Simulation summary

According to r²SCAN+rVV10, K4NaCuO2Se (P4/mmm) has a hole effective mass in the ab plane of 3.9 m_e.
According to r2SCAN meta-GGA, TiNiSi-type AlPdDy has a modulus of rigidity of 35.3 GPa, a Young modulus of 95.2 GPa, a ν of 0.35, a density of 8.35 g/cm^3, a bulk modulus of elasticity of 105 GPa and a Ranganathan–Ostoja-Starzewski anisotropy index of 0.65.
According to r²SCAN+rVV10, TaNb3Te8 (P-6m2) has a V/N of 27.5 Å³/atom.
At the r2SCAN meta-GGA level, Ba2Mg15Al2 (R-3m) shows a mean Bader basin volume V_Bader of Ba of 31.8 Å3, a mean Bader basin volume V_Bader of Mg of 16.7 Å3 and a mean Bader basin volume V_Bader of Al of 39.2 Å3.
At the r²SCAN shifted to the HSE06 gap + SOC level, BiSe2 (C2/m) shows a refractive index along the b axis at 589 nm of 3.69, a refractive index n for 589 nm light polarised almost normal to the a–b plane of 4.45 and a 589 nm refractive index along an indicatrix axis inclined at 5° to a of 5.62.
According to r²SCAN+rVV10, monoclinic NpLa2Cs3Se6 (C2/m, No. 12) has an electron effective mass of 0.59 m_e.
According to r2SCAN meta-GGA, orthorhombic Al2Mg4Y (Cmmm, No. 65) has a bare plasma frequency ω_pl of 4.99 eV, a r.m.s. Fermi speed of 7.73 ×10⁵ m/s, a ρ_0λ product of 15.9 ×10⁻¹⁶ Ω m², a smallest intraband plasma frequency of 4.87 eV, a ħω_p (max) of 5.06 eV and a best-axis ρλ of 15.4 ×10⁻¹⁶ Ω m².
According to r²SCAN+U, Cr2RhWO8 (Cmmm) has a V_zz at the W nucleus of -13.7 ×10²¹ V/m² and a η of the EFG at W of 0.57.